Simulation summary

Within r2SCAN, interstitial copper at a graded SiO2/Si(001) interface (impurity sheet density 1.69×10¹⁴ cm⁻²) (remark: includes band bending; an idealized interface; this method failed its lab check) is found to have an upward shift of the SiO2 band edges relative to silicon caused by the dopant of -0.32 eV.
Within r2SCAN, interfacial La_Si in the abrupt model of SiO2 on Si(111) (impurity sheet density 1.95×10¹⁴ cm⁻²) (remark: includes band bending; a lone dopant may differ; an idealized interface; this method failed its lab check) is found to have an upward shift of the SiO2 band edges relative to silicon caused by the dopant of 0.31 eV.
Within r2SCAN, substitutional B on the Ge site at the GeO2/Ge(111) interface (impurity sheet density 1.79×10¹⁴ cm⁻²) (remark: includes band bending; an idealized interface; this method failed its lab check) is found to have an upward shift of the GeO2 band edges relative to germanium caused by the dopant of 0.30 eV.
Within r2SCAN, substitutional P at the SiO2/Si(001) interface, Si site, rough interface model (impurity sheet density 0.84×10¹⁴ cm⁻²) (remark: another sort of site lies lower; a nearly equal site gives another shift; includes band bending; an idealized interface; this method failed its lab check) is found to have an upward shift of the SiO2 band edges relative to silicon caused by the dopant of -0.41 eV.
Within r2SCAN, As in place of Ge at the interface of GeO2 on Ge(001) (1.55×10¹⁴ per cm²) (remark: a nearly equal site gives another shift; includes band bending; an idealized interface; this method failed its lab check) is found to have an upward shift of the GeO2 band edges relative to germanium caused by the dopant of -0.23 eV.
Si(001)/SiO2 interface with interstitial Na, abrupt model (impurity sheet density 1.69×10¹⁴ cm⁻²) was studied in HSE06 (remark: includes band bending; a lone dopant may differ; an idealized interface; this method failed its lab check), where its upward shift of the SiO2 band edges relative to silicon caused by the dopant equals -2.32 eV.
SiO2/4H-SiC(0001) interface with P on the Si site (impurity sheet density 1.74×10¹⁴ cm⁻²) was studied in HSE06 (remark: includes band bending; an idealized interface; this method failed its lab check), where its dopant-induced potential step at the SiO2/SiC interface (positive when SiO2 bands rise relative to SiC) equals -0.74 eV.
Within r2SCAN, substitutional Ga at the SiO2/Si(111) interface, Si site, graded interface model (impurity sheet density 1.95×10¹⁴ cm⁻²) (remark: includes band bending; an idealized interface; this method failed its lab check) is found to have an upward shift of the SiO2 band edges relative to silicon caused by the dopant of 0.24 eV.
Within r2SCAN, substitutional As at the SiO2/Si(001) interface, Si site, rough interface model (impurity sheet density 0.84×10¹⁴ cm⁻²) (remark: another sort of site lies lower; a nearly equal site gives another shift; includes band bending; an idealized interface; this method failed its lab check) is found to have an upward shift of the SiO2 band edges relative to silicon caused by the dopant of -0.32 eV.
Si(001)/SiO2 interface with interstitial F, abrupt model (impurity sheet density 1.69×10¹⁴ cm⁻²) was studied in HSE06 (remark: another sort of site lies lower; includes band bending; an idealized interface; this method failed its lab check), where its upward shift of the SiO2 band edges relative to silicon caused by the dopant equals 0.35 eV.
Sb_Si at the SiO2/Si(001) interface, interface model with a dimer (impurity sheet density 0.84×10¹⁴ cm⁻²) was studied in r2SCAN (remark: a nearly equal site gives another shift; includes band bending; an idealized interface; this method failed its lab check), where its upward shift of the SiO2 band edges relative to silicon caused by the dopant equals -0.36 eV.
Within r2SCAN, boron substituted for germanium or silicon at the interface between SiO2 and the Si0.75Ge0.25(001) substrate (impurity sheet density 0.83×10¹⁴ cm⁻²) (remark: includes band bending; an idealized interface; this method failed its lab check) is found to have a dopant-induced potential step at the SiO2/Si0.75Ge0.25 interface (positive when SiO2 bands rise relative to Si0.75Ge0.25) of 0.34 eV.
Within HSE06, Si(111)/SiO2 interface with interstitial Cl, abrupt model (impurity sheet density 1.95×10¹⁴ cm⁻²) (remark: another sort of site lies lower; includes band bending; a lone dopant may differ; an idealized interface; this method failed its lab check) is found to have an upward shift of the SiO2 band edges relative to silicon caused by the dopant of 0.21 eV.
Within r2SCAN, interfacial Al_Si in the abrupt model of SiO2 on Si(111) (impurity sheet density 0.49×10¹⁴ cm⁻²) (remark: a nearly equal site gives another shift; includes band bending; an idealized interface; this method failed its lab check) is found to have an upward shift of the SiO2 band edges relative to silicon caused by the dopant of 0.53 eV.
interfacial B_Si in the abrupt model of SiO2 on Si(001) (impurity sheet density 1.69×10¹⁴ cm⁻²) was studied in r2SCAN (remark: includes band bending; an idealized interface; this method failed its lab check), where its upward shift of the SiO2 band edges relative to silicon caused by the dopant equals 0.44 eV.
Within r2SCAN, SiO2 on Si0.5Ge0.5(001) with Na incorporated interstitially at the interface (impurity sheet density 0.81×10¹⁴ cm⁻²) (remark: a nearly equal site gives another shift; includes band bending; an idealized interface; this method failed its lab check) is found to have a dopant-induced potential step at the SiO2/Si0.5Ge0.5 interface (positive when SiO2 bands rise relative to Si0.5Ge0.5) of -1.29 eV.
Cl as an interstitial at the interface of GeO2 on Ge(111) (1.79×10¹⁴ per cm²) was studied in r2SCAN (remark: another sort of site lies lower; a nearly equal site gives another shift; includes band bending; an idealized interface; this method failed its lab check), where its upward shift of the GeO2 band edges relative to germanium caused by the dopant equals 0.60 eV.
Within HSE06, SiO2/4H-SiC(0001) interface with As on the Si site (impurity sheet density 1.74×10¹⁴ cm⁻²) (remark: includes band bending; an idealized interface; this method failed its lab check) is found to have a dopant-induced potential step at the SiO2/SiC interface (positive when SiO2 bands rise relative to SiC) of -0.78 eV.
substitutional P on the Si site at the CaF2/Si(111) interface (impurity sheet density 1.95×10¹⁴ cm⁻²) was studied in HSE06 (remark: includes band bending; an idealized interface; this method failed its lab check), where its upward shift of the CaF2 band edges relative to silicon caused by the dopant equals -0.33 eV.
Within HSE06, interstitial lithium at a graded SiO2/Si(001) interface (impurity sheet density 1.69×10¹⁴ cm⁻²) (remark: includes band bending; a lone dopant may differ; an idealized interface; this method failed its lab check) is found to have an upward shift of the SiO2 band edges relative to silicon caused by the dopant of -2.08 eV.
Within r2SCAN, F as an interstitial at the interface of SiO2 on Si0.5Ge0.5(001) (0.81×10¹⁴ per cm²) (remark: another sort of site lies lower; includes band bending; an idealized interface; this method failed its lab check) is found to have a dopant-induced potential step at the SiO2/Si0.5Ge0.5 interface (positive when SiO2 bands rise relative to Si0.5Ge0.5) of 0.26 eV.
Within r2SCAN, SiO2/4H-SiC(0001) interface with Hf on the Si site (impurity sheet density 0.58×10¹⁴ cm⁻²) (remark: a nearly equal site gives another shift; includes band bending; an idealized interface; this method failed its lab check) is found to have a dopant-induced potential step at the SiO2/SiC interface (positive when SiO2 bands rise relative to SiC) of 0.07 eV.
Within HSE06, lanthanum substituted for germanium or silicon at the interface between SiO2 and the Si0.5Ge0.5(001) substrate (impurity sheet density 1.62×10¹⁴ cm⁻²) (remark: includes band bending; a lone dopant may differ; an idealized interface; this method failed its lab check) is found to have a dopant-induced potential step at the SiO2/Si0.5Ge0.5 interface (positive when SiO2 bands rise relative to Si0.5Ge0.5) of -0.77 eV.